Calculated properties

Calculations on BeCdHg₂Te₄ (space group #121) with WC (remark: doubtful: it includes the strain energy of another functional's geometry) yield a mixing energy relative to CdHg₃Te₄ and CdBe₃Te₄ in the I4̄2m structure of 5.643 meV atom⁻¹.